Calculated properties

crystal & system & theory & remark & result \\
\hline
amorphous In-Ga-Zn oxide (In:Ga:Zn = 2:3:1) & In atom (bonded to 6 O; 2.64 Å from the defect) at interstitial H (charge +1; as a hydroxyl; nearest metals Ga at 2.5 Å, In at 2.6 Å, Ga at 2.7 Å, In at 2.9 Å and Ga at 2.9 Å) & DFT (r2SCAN) & such values missed their lab check, which had only other elements; a learned potential made the glass; the sign means little, as η is near 1 & nuclear quadrupole interaction constant C_Q(¹¹⁵In) -348 MHz; ηQ 0.96 \\
amorphous indium gallium oxide with an atomic In:Ga ratio of 1:5 & In atom (bonded to 6 O at 2.08 to 2.36 Å), pristine, quenched model 4 & DFT (r2SCAN) & such values missed their lab check, which had only other elements; a learned potential made the glass & nuclear quadrupole interaction constant C_Q(¹¹⁵In) -139 MHz; ηQ 0.49 \\
amorphous indium gallium oxide with an atomic In:Ga ratio of 2:1 & In atom (bonded to 6 O; 4.00 Å from the defect) at interstitial H (charge +1; as a hydroxyl; nearest metals In at 2.6 Å, In at 2.6 Å, In at 2.8 Å, Ga at 2.8 Å and Ga at 3.0 Å) & LAK on r²SCAN geometries & such values missed their lab check, which had only other elements; a learned potential made the glass & nuclear quadrupole interaction constant C_Q(¹¹⁵In) 155 MHz \\
amorphous InGaZnO4 (cooled at 3 K/ps) & In atom (bonded to 4 O and 1 H; to 5 O without the defect; 1.35 Å from the defect) at an O vacancy with one H 2.1 Å away (charge -1; as H on metal; the missing O was bonded to 2 In, 1 Ga and 1 Zn; the metals nearest to the vacant site are In at 1.3 Å, In at 2.1 Å, Ga at 2.3 Å, Zn at 2.7 Å and Ga at 3.4 Å) & DFT (r2SCAN) & such values missed their lab check, which had only other elements; a learned potential made the glass; metals trap two of the electrons, and in HSE06 such forms are almost never as stable as charge +1 & nuclear quadrupole interaction constant C_Q(¹¹⁵In) 261 MHz; ηQ 0.30 \\